Crystal & Space group & Functional & Remark & Result \\
\hline
MgCdHgZnS$_{4}$ & I$\bar{4}$, No. 82 & SOGGA & - & bulk modulus B 66 GPa \\
LaPt2Ga & P63/mmc & r2SCAN+SOC & doubtful: it includes the strain energy of another functional's geometry & formation energy from the elements -1.0 eV/atom \\